{"compound": "tetragonal ZrTaGa4Al6", "space_group": "I-42m, #121", "method": "optB88-vdW", "average volume per atom [A^3/atom]": 18.0}
{"compound": "Hf4ZrS9Te", "space_group": "P3m1", "system": "-1.5% uniaxial strain along [11-20]", "method": "rVV10", "average volume per atom [A^3/atom]": 23.3}
{"compound": "trigonal BaFeZnF6", "space_group": "P312, #149", "method": "r2SCAN", "average volume per atom [A^3/atom]": 15.8}
{"compound": "monoclinic In4PAs3", "space_group": "C2/m, #12", "method": "HSE06", "average volume per atom [A^3/atom]": 22.3}
{"compound": "tetragonal TiTaSb", "space_group": "I4/mmm, #139", "method": "LDA", "average volume per atom [A^3/atom]": 18.6}
{"compound": "tetragonal Ni2Cu2Al", "space_group": "I4/mmm, #139", "system": "biaxially strained by +1% in the (001) plane", "method": "PET-OMat-S (machine-learned potential)", "average volume per atom [A^3/atom]": 11.7}
{"compound": "CuAg4In3", "space_group": "P-6m2", "method": "HSEsol", "average volume per atom [A^3/atom]": 19.2}
{"compound": "orthorhombic IrAl5", "space_group": "Pmmm, #47", "system": "biaxially strained by +1.6% in the (010) plane", "method": "HSE06", "average volume per atom [A^3/atom]": 15.3}
{"compound": "Mn3Rh", "space_group": "Pm-3m", "system": "+0.75% biaxial strain in the (001) plane", "method": "MACE-MPA-0 (machine-learned potential)", "average volume per atom [A^3/atom]": 12.9}
{"compound": "SrCaNi2Si2", "space_group": "P4mm", "method": "PET-OMat-S (machine-learned potential)", "remark": "doubtful: it relaxed to a cell whose proportions differ from the given one's by over 8%", "average volume per atom [A^3/atom]": 21.2}
{"compound": "Zr4TiV3As4", "space_group": "C2/m", "method": "PBEsol", "average volume per atom [A^3/atom]": 16.4}
{"compound": "trigonal TaNb5S6", "space_group": "P-31m, #162", "system": "biaxially strained by +1% in the (0001) plane", "method": "LDA", "average volume per atom [A^3/atom]": 15.3}